First-principles data

r2SCAN+rVV10 predicts that rock-salt LuBi (Fm-3m) has an energy of formation of -0.9 eV per atom.
r2SCAN predicts that Sc5HfN6 (C2/m) has a density of 5.93 g/cm³, an energy above competing phases of -9 meV/atom, a cohesive energy of 6.80 eV/atom and a states at Fermi level of 0.12 per eV per atom.